[DFT (r2SCAN)] Nb5B6 [Cmmm]: cell volume per atom = 10.8 Å³ per atom
[MACE-MPA-0 (machine-learned potential)] HgCu2SiSe4 [I-42m]: cell volume per atom = 23.4 Å³ per atom